Calculated properties

Calculations on the (110) face of AgCuNiSn in F-43m, cubic (slab thickness = 4.4 Å) with PBE yield a D(E) averaged from about 0.2 eV below to about 0.2 eV above E_F of 0.634 states/eV per atom. Calculations on a sheet of α-Hg2MoO4 (2 ML) with r2SCAN+rVV10 yield an E_vac − E_CBM of 4.77 eV. With PBEsol, we obtain for the (100) face of ZrTiGe2Si2 in C2, monoclinic (slab thickness = 8.7 Å) an average nearest-neighbor distance of 2.570 Å, a film thickness measured between the outermost atomic centers of 6.684 Å and a shortest nearest-neighbor distance of 2.513 Å. With PBEsol, we obtain for the (010) face of Zr2NiZnGe2 in Immm, orthorhombic (slab thickness = 3.8 Å) a D(E) averaged from about 0.2 eV below to about 0.2 eV above E_F of 0.916 states/eV per atom. With PBEsol, we obtain for the (010) face of monoclinic ZrO2 (slab thickness = 10.5 Å) an E_vac − E_CBM of 1.54 eV. In the lab, ZrO2 (phase not stated) shows an electron affinity of 2.07 eV. With PBE, we obtain for a sheet of PbO an E_vac − E_VBM of 4.51 eV. With LDA, we obtain for a Ga-on-Si substitution in fluorite-type CoSi2 (1 in every 16 substituted) (remark: doubtful: it includes the strain energy of another functional's geometry) a substitutional energy of 0.73 eV. Calculations on B2NP in R3m, rhombohedral with PET-MAD-S 1.6 (machine-learned potential) yield an elastic tensor component C44 of 176.6 GPa, a Poisson's ratio (Hill) of 0.209, an empirical Vickers hardness estimate of 24.46 GPa, an isotropic aggregate V_P of 11.86 km/s, a transverse sound velocity v_t of the polycrystalline aggregate of 7.194 km/s and a Debye temperature derived from elastic moduli of 1145 K. Calculations on La4AsN3 in Pm-3m, cubic with RPBE yield an atomic volume of 22.4 A^3/atom. With SevenNet-l3i5 (machine-learned potential), we obtain for the (11-20) face of Al2PAs in P3m1, trigonal (slab thickness = 7.9 Å) a surface energy σ of 0.73 J m⁻². With PW91, we obtain for Te substituting for Cl in a sheet of Ge4P2BrCl (1 in 4) (remark: doubtful) an E_vac − E_F of 5.36 eV. Calculations on GeSiO4 in P21, monoclinic with PBEsol yield a lattice parameter a of 4.994 Å, a b lattice parameter of 5.033 Å, a c lattice constant of 7.034 Å, a ρ of 3.094 g/cc, an average nearest-neighbor distance of 1.665 Å and a β angle of the conventional unit cell of 90.23 degrees. Calculations on a sheet of InGaS2 in R3m, rhombohedral (1-layer) with r2SCAN+rVV10 yield a conduction-band effective mass of 0.23 m_e. Calculations on Ru3Ni in P-6m2, hexagonal (with +1% equibiaxial strain applied parallel to (0001)) with PBE yield a D(E) averaged from about 0.4 eV below to about 0.4 eV above E_F of 1.097 states/eV per atom. With PBE+D3(BJ), we obtain for MoSeTe in P63mc, hexagonal a hole conductivity effective mass (directional harmonic mean) of 1.092 m_e, a Voigt–Reuss–Hill shear modulus of 41.35 GPa, a Young's modulus (Voigt–Reuss–Hill average) of 98.63 GPa, an elastic tensor component C11 of 159.2 GPa and an elastic tensor component C12 of 34.48 GPa. With r2SCAN, we obtain for a Cd-on-Na substitution in NaYS2 in R-3m, rhombohedral (14.3% Cd doping) a lattice parameter a of 3.954 Å, a c lattice constant of 19.84 Å, a mean distance between the dopant and its 6 nearest neighbours of 2.839 Å and a relative change in volume per atom of -0.787 %.